Simulation summary

[RPBE] Ge7C in P-43m: density of states N(E) averaged over approximately E_F ± 0.4 eV = 0.098 states/eV per atom
[DFT (r2SCAN)] Sn2Si3C2Ge3 in No. 8, Al_{Sn} (4-fold site), 1 in 6: density of states N(E) averaged over approximately E_F ± 0.4 eV = 0.117 states/eV per atom
[DFT-PBEsol] ZnCdO2 in No. 47 (remark: doubtful): density of states N(E) averaged over approximately E_F ± 0.4 eV = 0.032 states/eV per atom
[DFT-PBEsol] Al2Ni3 in No. 123: density of states N(E) averaged over approximately E_F ± 0.4 eV = 0.659 states/eV per atom, near-E_F spin polarization = -7.93 %, maximum atom-resolved spin moment = 0.205 μB
[PBE+D3(BJ)] ReWMoS6 in No. 8 (remark: doubtful): density of states N(E) averaged over approximately E_F ± 0.4 eV = 0.410 states/eV per atom
[DFT-PBE] Hf2ZrTiN4 in P2/m, W substituting for Ti, 1 in 4: density of states N(E) averaged over approximately E_F ± 0.4 eV = 0.360 states/eV per atom
[DFT (r2SCAN)] AlTiBi2O6 in No. 107: density of states N(E) averaged over approximately E_F ± 0.4 eV = 0.185 states/eV per atom, near-E_F spin polarization = 52.73 %, maximum atom-resolved spin moment = 0.583 μB
[r2SCAN+D3(BJ)] Ba2N in R-3m, neutral Ba vacancy, 36-atom cell: density of states N(E) averaged over approximately E_F ± 0.4 eV = 0.388 states/eV per atom